Calculated properties

- Y3Zn2Ga (P4/mmm): r2SCAN 450 nm reflectance 54 %, 550 nm reflectance 53 %, 633 nm reflectance 53 %, 650 nm reflectance 54 %
- CaMn<sub>6</sub>Ge<sub>6</sub> (P6/mmm, hexagonal): r2SCAN 450 nm reflectance 48 %, 550 nm reflectance 52 %, 633 nm reflectance 54 %, 650 nm reflectance 54 %
- RhIr<sub>2</sub>Zn<sub>5</sub> (I4/mmm, tetragonal): r2SCAN 450 nm reflectance 56 %, 550 nm reflectance 58 %, 633 nm reflectance 57 %, 650 nm reflectance 57 %
- NbNiCuAl (F-43m): r2SCAN 450 nm reflectance 46 %, 550 nm reflectance 51 %, 633 nm reflectance 51 %, 650 nm reflectance 51 %
- Y<sub>2</sub>CuIn<sub>3</sub> (P3m1, trigonal): r2SCAN 450 nm reflectance 51 %, 550 nm reflectance 53 %, 633 nm reflectance 58 %, 650 nm reflectance 58 %
- MgIn (Cm, monoclinic): r2SCAN 450 nm reflectance 88 %, 550 nm reflectance 88 %, 633 nm reflectance 88 %, 650 nm reflectance 88 %
- Ti<sub>2</sub>AuZn (Pmmm, orthorhombic): r2SCAN 450 nm reflectance 52 %, 550 nm reflectance 50 %, 633 nm reflectance 49 %, 650 nm reflectance 50 %
- TaNb6W5 (Immm): r2SCAN 450 nm reflectance 53 %, 550 nm reflectance 54 %, 633 nm reflectance 57 %, 650 nm reflectance 58 %
- TaPt<sub>9</sub>Ga<sub>2</sub> (P4/mmm, tetragonal): r2SCAN 450 nm reflectance 62 %, 550 nm reflectance 61 %, 633 nm reflectance 58 %, 650 nm reflectance 58 %
- La<sub>2</sub>YPt<sub>3</sub>Ge<sub>4</sub> (P-4m2, tetragonal): r2SCAN 450 nm reflectance 46 %, 550 nm reflectance 45 %, 633 nm reflectance 50 %, 650 nm reflectance 51 %
- lutetium nickel borocarbide (I4/mmm, tetragonal): r2SCAN 450 nm reflectance 48 %, 550 nm reflectance 50 %, 633 nm reflectance 54 %, 650 nm reflectance 55 %
- Sc<sub>5</sub>N<sub>4</sub> (R-3m, rhombohedral): r2SCAN 450 nm reflectance 17 %, 550 nm reflectance 13 %, 633 nm reflectance 31 %, 650 nm reflectance 38 %